DFT results

## H-covered 4H-SiC(0001) with bilayer steps, reaction Al(CH3)3(g) + H* → Al(CH3)2* + CH4(g) (exchange with a surface group; the two bonds swap partners) at a surface C atom at a step's edge, 2.62 nm² cell
r2SCAN+rVV10 results
formed Al-C bond length in the final state (FS): 2.01 Å